Computed values

GeSi5C5Sn in Cm, neutral V_Si center (site 4 of 5), 36-atom supercell, elemental reference states
functional: PBE
remark: doubtful: it includes the strain energy of another functional's geometry
defect formation energy: -1.10 eV